r2SCAN+rVV10 run on Sb2SeBr4(10-2) slab (space group P1, No. 1) finished: specific surface energy = 0.18 J/m2
r2SCAN run on monoclinic La2SiO5(100) slab finished: specific surface energy = 0.93 J/m2
r2SCAN+rVV10 run on Tl8TiO6 (space group R-3), (10-11) surface finished: specific surface energy = 0.27 J/m2
r2SCAN run on LiTaWO6(01-15) slab (space group R3, No. 146) finished: specific surface energy = 0.99 J/m2
r2SCAN run on rhombohedral LaOF(0001) slab (space group R-3m, No. 166) finished: specific surface energy = 0.42 J/m2
r2SCAN+rVV10 run on AlSiS3 (space group R-3), (0001) surface finished: specific surface energy = 0.15 J/m2
r2SCAN run on Ti2WAl(110) slab (space group Fm-3m, No. 225) finished: specific surface energy = 2.37 J/m2
r2SCAN+rVV10 run on defect chalcopyrite HgGa2S4 (space group I-4), (100) surface finished: specific surface energy = 0.62 J/m2
r2SCAN run on BePtBr6(1-10) slab (space group P-1, No. 2) finished: specific surface energy = 0.04 J/m2
r2SCAN run on Tm2O2Te (space group I4/mmm), (001) surface, another cut (remark: may be polar) finished: specific surface energy = 1.67 J/m2
r2SCAN run on Ni2ZrSi(10-13) slab (space group P63/mmc, No. 194) finished: specific surface energy = 2.22 J/m2
r2SCAN run on ThCu2Ge2 (space group I4/mmm), (104) surface finished: specific surface energy = 1.11 J/m2
r2SCAN run on TcN (space group Pm-3m), (221) surface finished: specific surface energy = 2.07 J/m2
r2SCAN run on Ni3RhSe8 (space group R-3), (01-12) surface finished: specific surface energy = 0.52 J/m2
r2SCAN+rVV10 run on Hg2ZnTe3(33-1) slab (space group Cc, No. 9) finished: specific surface energy = 0.31 J/m2
r2SCAN run on W4BeB4(112) slab (space group C2/m, No. 12) finished: specific surface energy = 2.50 J/m2